Computed values

With VASP (PBEsol, Makov-Payne), we obtain for three-coordinated O vacancy next to the Al dopant in the polar phase of HfO2 (Δμ(O) = −2 eV) a trap depth of the first electron of 1.19 eV, a relaxation energy E_rel of the first electron of 1.03 eV, an optical trap depth of the first electron of 2.22 eV and an E_b of 1.19 eV.